First-principles data

r²SCAN predicts that tetragonal La2MnPt3Ge4 [P-4m2, no. 115] has a Pt 5d orbital occupancy per atom of 8.9, a centre of gravity of the occupied Pt 5d states with respect to the Fermi energy of -3.90 eV, a Ge 4s orbital occupancy per atom of 1.4, a centre of gravity of the occupied Ge 4s states with respect to the Fermi energy of -9.01 eV, a Ge 4p orbital occupancy per atom of 2.9 and a centre of gravity of the occupied Ge 4p states with respect to the Fermi energy of -3.45 eV.